At the PET-OMat-S (machine-learned potential) level, CsKNaP (P-3m1, No. 164) (remark: doubtful: it relaxed to a cell whose proportions differ from the given one's by over 8%) shows a bulk modulus K of 7 GPa.

According to PET-OMAD-S (machine-learned potential), Ta<sub>9</sub>Nb<sub>2</sub> (C2/m, No. 12) has a bulk modulus K of 171 GPa.

At the PET-OMat-S (machine-learned potential) level, ordered In<sub>0.2</sub>Al<sub>0.8</sub>P<sub>0.4</sub>As<sub>0.6</sub> (Cm, No. 8) shows a bulk modulus K of 68 GPa.

At the r2SCAN level, Zr<sub>3</sub>AlO (Cmcm, No. 63) shows a bulk modulus K of 146 GPa.

At the PET-OMat-S (machine-learned potential) level, Co<sub>3</sub>PdNi<sub>2</sub> (P-6m2, No. 187) shows a bulk modulus K of 179 GPa.

According to SevenNet-l3i5+D3(BJ) (machine-learned potential), ordered Sn<sub>0.6</sub>Ge<sub>0.4</sub>SSe (Cm, No. 8) has a bulk modulus K of 29 GPa.

At the PBEsol level, Ba<sub>2</sub>AgSi (R3m, No. 160) shows a bulk modulus K of 15 GPa.

At the PBEsol level, In3Ga2P4Sb (R3m) shows a bulk modulus K of 64 GPa.

According to PET-OMAD-S (machine-learned potential), Mg<sub>3</sub>ZrAu<sub>2</sub> (Pmc2<sub>1</sub>, No. 26) (remark: doubtful: it relaxed to a cell whose proportions differ from the given one's by over 8%) has a bulk modulus K of 65 GPa.

According to PET-OMat-S (machine-learned potential), CoPTe (Pmn21) has a bulk modulus K of 121 GPa.

According to MACE-MPA-0 (machine-learned potential), VInGa<sub>3</sub> (R-3m, No. 166) has a bulk modulus K of 65 GPa.

At the rev-vdW-DF2 level, Ga2PbBr6 (R3) shows a bulk modulus K of 10 GPa.

According to r2SCAN, Ba3Sc2Bi4 (C2/m) has a bulk modulus K of 25 GPa.

At the MACE-MPA-0 (machine-learned potential) level, Hf<sub>5</sub>ZrC<sub>3</sub>O<sub>2</sub> (P1, No. 1) shows a bulk modulus K of 202 GPa.

At the MACE-MPA-0 (machine-learned potential) level, TiVNi<sub>2</sub>Si<sub>4</sub> (I4/mmm, No. 139) shows a bulk modulus K of 177 GPa.

According to PET-OMat-S (machine-learned potential), CuAg3Cd2Sn2Se8 (C2) has a bulk modulus K of 46 GPa.